rev-vdW-DF2 gives the Ta(CH3)3Cl2 + AlCl3 → Ta(CH3)3Cl + AlCl4 reaction with all species adsorbed on Al-terminated Al3Ta(110) (remark: this method puts whole depositions too far uphill; an adsorbed state has a lower form, perhaps behind a barrier) a ΔE of reaction with adsorbates at infinite separation of -1.65 eV. harmonic transition-state theory on optB88-vdW//rev-vdW-DF2 predicts that Al(CH3)2ClF(a) → Al(CH3)ClF(a) + CH3(a), IrAl(110), Al/Ir termination (remark: the same calculation in rev-vdW-DF2 missed its lab check on barriers; the saddle has no imaginary mode on a rigid slab; the barrier may be too low, as DFT didn't follow the whole path) has a decadic logarithm of the forward rate coefficient in s⁻¹ at 200 °C of 12.7, a decadic logarithm of the forward rate coefficient in s⁻¹ at 300 °C of 12.6, a decadic logarithm of the forward rate coefficient in s⁻¹ at 400 °C of 12.6 and a log10(k_rev/s⁻¹) at 300 °C, per site at unit coverages of 4.4. B2GP-PLYP-D3(BJ)//ωB97X-D3(BJ) gives the gas-phase dissociative electron attachment e⁻ + ZnEtF → ZnF + C2H5⁻ (remark: not checked against measurements) a thermodynamic threshold energy at 0 K of 3.28 eV. r2SCAN on HSE06 geometries predicts that interstitial Ru (Ru_i) in monoclinic HfO2 (charge +3, spin 1/2, about Ci symmetry, nucleus: O with 1 Ru at 2.01 Å and 3 Hf at 2.13 to 2.22 Å, 2.01 Å from the atom with the most spin, mean of 2 alike) (remark: in a test radical the isotropic part was over 25% off the all-electron value) has a Fermi contact hyperfine coupling a_iso of ¹⁷O of -5.57 MHz and a ¹⁷O anisotropic HFCC A_aniso (A∥ = A_iso + 2A_aniso) of -7.04 MHz. r²SCAN predicts that crystalline SiGe (F-43m) containing 6.25 P_Si impurities per hundred Si sites (1.5×10²¹ cm⁻³) (ordered alloy, periodic array of neutral dopants, at the undoped r2SCAN lattice, no spin-orbit coupling) (remark: not checked against measurements) has a conduction band energy at the L point with respect to the CBM in the pristine host of 0.421 eV and a shift of the L-point conduction band valley relative to E_C after doping of -0.047 eV. HSE06 ΔSCF predicts that an O atom (bonded to 1 Ga at 1.85 Å, 1 Zn at 1.96 Å and 1 In at 2.17 Å; 2.3 Å into the amorphous InGaZn4O7 from the interface) in a stack of amorphous HfO2 on an amorphous InGaZn4O7 substrate (remark: atoms' shifts narrowly missed their lab check; one small model of the interface) has an E_B − ⟨E_B⟩ for O 1s (average taken inside the amorphous InGaZn4O7) of 0.04 eV. HSE predicts that substitutional F at the O site in amorphous Ga2O3 (at an O site originally bonded to Ga at 1.90 Å, Ga at 1.90 Å, Ga at 1.98 Å, Fermi level at the conduction band minimum, against ½F2 and ½O2) (remark: a learned potential made the glass; not checked against measurements; one site in one model) has a defect formation energy E^f[X^q] for q = +1 of 0.33 eV and a defect formation energy E^f[X^q] for q = -1 of 0.26 eV. optB88-vdW//rev-vdW-DF2 gives CH3C(CH2)O* + O* → CH3C(CH)O* + OH* on Ru(0001) (remark: the same calculation in rev-vdW-DF2 missed its lab check) an E_act vs. separately adsorbed reactants of 1.31 eV. harmonic transition-state theory on optB88-vdW//rev-vdW-DF2 predicts that the surface dissociation step Al(CH3)2F* + * → Al(CH3)2* + F* on Al/Ni-terminated NiAl(110) (remark: the same calculation in rev-vdW-DF2 missed its lab check on barriers) has a decadic logarithm of the forward rate coefficient in s⁻¹ at 200 °C of 7.6, a decadic logarithm of the forward rate coefficient in s⁻¹ at 300 °C of 8.6, a decadic logarithm of the forward rate coefficient in s⁻¹ at 400 °C of 9.4, a log10(k_rev/s⁻¹) at 300 °C, per site at unit coverages of 12.6 and a log10 of the probability of reaction per surface impingement from the gas at 300 °C of 0.0. r2SCAN+rVV10//rev-vdW-DF2 predicts that the reaction Ni(tmeda)Cl2* + SiCl3* → Ni(tmeda)Cl* + SiCl4* on Ni/Si-terminated NiSi(111) (tmeda: tetramethylethylenediamine) (remark: the same calculation in rev-vdW-DF2 missed its lab check; the path may rise further; only an estimate, as no saddle converged) has an E_act vs. separately adsorbed reactants of 0.59 eV. r2SCAN+rVV10 gives SiMe3Cl adsorbed on bare C54-TiSi2(001) (coverage 0.64 per nm², intact) (remark: not checked against measurements; the thin slab distorts; the surface is metastable, as it has a lower form; at best metastable, as a reacted form is lower in r2SCAN+rVV10) an energy of adsorption, negative when adsorption is favorable of -0.84 eV. GGA-PBEsol predicts that a (110) superlattice of rock-salt SrO and BaO (3 and 1 cation planes in turn, stress-free, space group Pmmm, pseudocubic axes a ≤ b) (remark: not checked against measurements) has an a of 5.223 Å, a cell length b of 5.223 Å, a lattice parameter c of 5.229 Å, a cell volume per formula unit of 35.65 Å3 and a maximum deviation from 90° of the angles between lattice vectors of 0.3 deg. ωB97M-V//ωB97X-D3(BJ) predicts that the gas-phase ion-pair formation e⁻ + GeI4 → GeI3⁺ + I⁻ + e⁻ (remark: not checked against measurements) has a thermodynamic threshold energy at 0 K of 6.93 eV. r²SCAN predicts that Os incorporated on the Al sublattice (Os_Al) in α-Al2O3 (space group R-3c, rhombohedral) (net spin 2 μB at charge +1 and 1 μB at charge 0) (remark: such values missed their lab check) has a PL FWHM (0 K, electron capture, initial charge +1) of 0.71 eV and a photoluminescence linewidth at 0 K for recombination of a valence-band hole with the defect in charge state 0 of 0.69 eV. r²SCAN gives interstitial Fe (Fe_i) in bixbyite In2O3 (remark: a lower state may be missing) a number of unpaired electrons in the +4 charge state of 4, a number of unpaired electrons in the +3 charge state of 5, a number of unpaired electrons in the +2 charge state of 4, a μ_Fe in the PAW sphere at defect charge state q = +4 of 3.28 Bohr magnetons, a μ_Fe in the PAW sphere at defect charge state q = +3 of 3.97 Bohr magnetons and a μ_Fe in the PAW sphere at defect charge state q = +2 of 3.53 Bohr magnetons. scalar-relativistic CCSD(T) gives an isolated system of one neutral rubidium atom and one neutral gold atom (lowest electronic state found, relative to the separate atoms) (remark: not checked against measurements) an interaction energy ΔE_int at 1.1 Å of 156.1 eV, an interaction energy ΔE_int at 1.2 Å of 100.3 eV, an interaction energy ΔE_int at 1.3 Å of 65.11 eV, an interaction energy ΔE_int at 1.4 Å of 42.48 eV, an interaction energy ΔE_int at 1.5 Å of 27.69 eV and an interaction energy ΔE_int at 1.6 Å of 17.95 eV.